compound; space group; system; theory; bulk modulus [GPa]; observed
OsAl2; I4/mmm; +0.5% biaxial strain in the (110) plane; DFT (PBEsol); 194; -
Cu2InScO4; R-3m; -; DFT (PBEsol); 141; -
tetragonal Al3BN2P2; No. 115; -; DFT-LDA; 154; -
WMoCSi; Pmm2; -; DFT (PBEsol); 265; -
tetragonal LuNbO4; No. 141; -; DFT (PBEsol); 143; -
NbC; P-6m2; on the lattice of NbN; DFT-LDA; 377; unstrained NbC (NaCl type, Fm-3m): bulk modulus = 311 GPa
Au; -; at 1.5 GPa; DFT (PBEsol); 185; Au (fcc, Fm-3m) at ambient pressure: bulk modulus = 171 GPa (298 K, from elastic constants)
hexagonal Mo2SiP; No. 187; -; PET-MAD-S 1.6 (machine-learned potential); 197; -
rhombohedral ScInN2; No. 166; -; DFT (PBEsol); 196; -
Al4SbAs3; P-43m; -; DFT (PBEsol); 66; -
pyrite-type PtSb2; Pa-3; -; PET-OMAD-S (machine-learned potential); 107; -
Pb2CdSTe2; P-3m1; -; PET-OMAD-S (machine-learned potential); 48; -
hcp Cd; -; -; DFT (PBEsol); 57; bulk modulus = 46.7 GPa (hcp)
trigonal AgCuGa; No. 156; -; PET-OMat-S (machine-learned potential); 91; -
tetragonal IrO2; No. 136; -; PET-OMAD-S (machine-learned potential); 287; -
Na; Im-3m; -; DFT-LDA; 9; bulk modulus = 6.3 GPa (293 K)
tetragonal GaAl2P2N; No. 119; -; DFT (PBEsol); 108; -
tetragonal Ga2AlSb3; No. 119; -; PET-OMAD-S (machine-learned potential); 48; -
rock-salt CsF; -; -; DFT (PBE); 21; bulk modulus = 25 GPa
trigonal AgCuAl; No. 156; -; PET-OMAD-S (machine-learned potential); 111; -
AlB2-type HfB2; No. 191; -; DFT (PBEsol); 266; bulk modulus = 222 GPa
cubic NbMo; No. 221; -; r2SCAN meta-GGA; 225; -
trigonal Mg3P2; No. 164; -; PET-OMat-S (machine-learned potential); 62; -
zinc-blende ZnS; -; -; DFT (PBEsol); 80; bulk modulus = 77 GPa (zincblende)